Simulation summary

We ran HSE06 on Rb2CuAlSb2 (Pmmn) and found that its calculated lowest direct bandgap is 0.69 eV.
We ran HSE06 on Ba2LaNbO6 (C2/m) and found that its calculated lowest direct bandgap is 4.67 eV.
When InGa2Se2S (Cm) is calculated with HSE06, the calculated lowest direct bandgap is 1.74 eV.
We ran HSE06 on Bi2MoO6 (Aea2) and found that its calculated lowest direct bandgap is 3.21 eV.
When Li3TaSe4 (P-43m) is calculated with HSE06, the calculated lowest direct bandgap is 3.79 eV.
When K2In2Al3F13 (P-1) is calculated with HSE06, the calculated lowest direct bandgap is 3.10 eV.
When RbYO2 (P63/mmc) is calculated with HSE06, the calculated lowest direct bandgap is 5.42 eV, the theoretical density is 5.03 g/cm3 and the energy relative to competing phases is -97 meV/atom.
We ran HSE06 on AgSbSe2 (C2/c) and found that its calculated lowest direct bandgap is 1.79 eV.
When BaCO3 (P63mc) is calculated with HSE06, the calculated lowest direct bandgap is 6.34 eV.
When Cs2AlH5 (I4mm) is calculated with HSE06, the calculated lowest direct bandgap is 2.62 eV.
When double perovskite Ba2InNbO6 is calculated with HSE06, the calculated lowest direct bandgap is 5.25 eV, the theoretical density is 6.76 g/cm3 and the energy relative to competing phases is -55 meV/atom.
When InN (P63mc) is measured, the band gap is 0.7 eV (wurtzite, 298 K, approximate) and the density is 6.81 g/cm³ (298 K). When wurtzite InN (P63mc) is calculated with HSE06, the calculated lowest direct bandgap is 0.71 eV, the theoretical density is 6.92 g/cm3 and the energy relative to competing phases is 74 meV/atom.
When NaBa4Sb3O (I4/mcm) is calculated with r²SCAN+rVV10, the calculated lowest direct bandgap is 1.22 eV.
When TlTcO4 (Pnma) is calculated with HSE06, the calculated lowest direct bandgap is 3.46 eV and the calculated SOC-corrected band gap is 3.30 eV.
We ran HSE06 on CaHg2B6O12 (P-1) and found that its calculated lowest direct bandgap is 5.11 eV, its calculated SOC-corrected band gap is 5.03 eV, its theoretical density is 4.43 g/cm3 and its energy relative to competing phases is 38 meV/atom.
We ran r²SCAN on Sr5Ca4C9S3 (P21) and found that its calculated lowest direct bandgap is 1.30 eV.